CaGa2O4 in Pna2_1, orthorhombic, (010) surface / r²SCAN / surface energy per unit area: 1.10 J/m2
Nb4W5 in I4/mmm, tetragonal, (107) surface / r²SCAN / surface energy per unit area: 3.14 J/m2
full-Heusler GaNi2Zr, (111) surface, spin-restricted / r2SCAN+rVV10 / surface energy per unit area: 2.24 J/m2
Cu2Nd4O7 in C2/m, monoclinic, (201) surface / r²SCAN / surface energy per unit area: 0.92 J/m2
orthorhombic BeN2Si, (010) surface / r²SCAN / surface energy per unit area: 2.57 J/m2
Cu2PtGa in P4/mmm, (110) surface / r²SCAN / surface energy per unit area: 1.48 J/m2
Cu2In5Ti4 in P2/m, monoclinic, (001) surface / r²SCAN / surface energy per unit area: 1.21 J/m2
Y2Ir2Cu in Immm, (112) surface / r²SCAN / surface energy per unit area: 1.43 J/m2
Ga15Mg2Sr2 in R-3m, rhombohedral, (01-12) surface / r²SCAN / surface energy per unit area: 0.50 J/m2
AgCdInSe3 in I-42d, tetragonal, (105) surface / r2SCAN+rVV10 / surface energy per unit area: 0.50 J/m2
IrNb3 in Pm-3n, cubic, (110) surface / r2SCAN+rVV10 / surface energy per unit area: 3.24 J/m2
Cu3SbSe3 in Pnma, orthorhombic, (210) surface / r²SCAN / surface energy per unit area: 0.22 J/m2
ordered Ga0.875Al0.125Sb in F-43m, cubic, (311) surface / r2SCAN+rVV10 / surface energy per unit area: 0.77 J/m2
Co2Ti3 in P4/mmm, tetragonal, (105) surface / r²SCAN / surface energy per unit area: 2.16 J/m2
CO2-I, (201) surface / r2SCAN+rVV10 / surface energy per unit area: 0.15 J/m2
Sc2MnFe3 in R-3m, (10-14) surface / r²SCAN / surface energy per unit area: 1.98 J/m2
La2InO2 in I4/mmm, (001) surface / r²SCAN / surface energy per unit area: 0.82 J/m2
CdS in P6_3mc, hexagonal, (11-23) surface / r²SCAN (remark: may be polar) / surface energy per unit area: 0.57 J/m2
Na6ScNb3Si6O24 in P1, (10-1) surface / r²SCAN (remark: may be polar) / surface energy per unit area: 1.40 J/m2
Sc4Bi3 in I-43d, (100) surface / r²SCAN / surface energy per unit area: 0.82 J/m2
Na3Ca2SbS6 in C2/m, (131) surface / r²SCAN / surface energy per unit area: 0.37 J/m2
La3Mg2 in I4/mmm, tetragonal, (001) surface / r2SCAN+rVV10 / surface energy per unit area: 0.89 J/m2
MnP-type PdSi in Pnma, orthorhombic, (013) surface / r²SCAN / surface energy per unit area: 1.28 J/m2
YZr4Ru5 in R-3m, (0001) surface / r²SCAN / surface energy per unit area: 2.05 J/m2